First-principles data

According to r²SCAN+rVV10, C7H20ClO2PSi2 (space group P-1) has a mean electron effective mass of 0.79 m_e.
According to r²SCAN+rVV10, C15H14O2 (space group P-1) has a mean electron effective mass of 4.40 m_e.
At the r²SCAN+rVV10 level, Cl6CsHoSr (space group P312) shows a mean electron effective mass of 4.00 m_e.
At the r²SCAN+rVV10 level, CePuRb2S4 (space group P2/m) shows a mean electron effective mass of 11.00 m_e.
According to r²SCAN+rVV10, C13H8Br2O (space group Ccc2) has a mean electron effective mass of 7.10 m_e.
According to r2SCAN meta-GGA, Ta4Pt5Ge5 (space group I-4) has a mean electron effective mass of 0.58 m_e.
According to r2SCAN meta-GGA, FO3SeY (space group P-1) has a mean electron effective mass of 1.90 m_e.
According to r²SCAN+rVV10, AgNa2Se6Y3 (space group C2/m) has a mean electron effective mass of 0.60 m_e.
According to r2SCAN meta-GGA, SrPuIrO6 (space group P-31c) has a mean electron effective mass of 5.30 m_e.
At the r2SCAN meta-GGA level, LiTlCrO4 (space group P63) shows a mean electron effective mass of 3.90 m_e.
At the r²SCAN+U level, Cs2CrCl5·4H2O (space group C2/c) shows a mean electron effective mass of 13.00 m_e.
According to r2SCAN meta-GGA, Na2Al2Si3O10·2H2O (space group Fdd2) has a mean electron effective mass of 0.53 m_e.
According to r²SCAN+rVV10, GaGeKSe3 (space group Cmcm) has a mean electron effective mass of 0.20 m_e.
According to r2SCAN meta-GGA, Rb2Hg(SeO3)2 (space group R-3m) has a mean electron effective mass of 0.53 m_e.
According to r²SCAN+rVV10, Cl6KScZn (space group P-31c) has a mean electron effective mass of 4.10 m_e.
According to r2SCAN meta-GGA, CaO3Pd (space group P6322) has a mean electron effective mass of 3.20 m_e.
According to r2SCAN meta-GGA, C4MgO12Zn3 (space group R-3) has a mean electron effective mass of 0.80 m_e.
According to r²SCAN+rVV10, RbNpSnTe3 (space group P21/m) has a mean electron effective mass of 0.35 m_e.
At the r²SCAN+rVV10 level, gamma-copper(I) iodide shows a mean electron effective mass of 0.19 m_e. In the lab, CuI (F-43m) shows an electron mass of 0.3 m_e (γ, zincblende).
At the r²SCAN+rVV10 level, K2TlNpS4 (space group P2/m) shows a mean electron effective mass of 4.40 m_e.
At the r2SCAN meta-GGA level, C3CdN3RbS3 (space group P21/c) shows a mean electron effective mass of 2.60 m_e.
According to r²SCAN+rVV10, C3H5CdNO2S (space group P212121) has a mean electron effective mass of 1.10 m_e.
According to r²SCAN+rVV10, Cl6EuKRb2 (space group R-3m) has a mean electron effective mass of 18.00 m_e.
According to r2SCAN meta-GGA, aluminum niobate (AlNbO4) (space group Pnc2) has a mean electron effective mass of 5.30 m_e.
According to r²SCAN+rVV10, Br10La6Tc (space group P-1) has a mean electron effective mass of 4.10 m_e.
At the r²SCAN+U level, MnCmTeO6 (space group C2/c) shows a mean electron effective mass of 3.10 m_e.
According to r2SCAN meta-GGA, EuSbO2I (space group Cmcm) has a mean electron effective mass of 0.63 m_e.
According to r2SCAN meta-GGA, O6RbSbSe (space group P312) has a mean electron effective mass of 0.60 m_e.
According to r2SCAN meta-GGA, Bi2ClO4Tb (space group P4/mmm) has a mean electron effective mass of 0.29 m_e.
According to r²SCAN+U, Co3O8U2 (space group Pnnm) has a mean electron effective mass of 8.30 m_e.
At the r²SCAN+rVV10 level, BiCl6CsCu (space group C2) shows a mean electron effective mass of 7.90 m_e.
At the r²SCAN+U level, Co2O7Y2 (space group R-3) shows a mean electron effective mass of 0.95 m_e.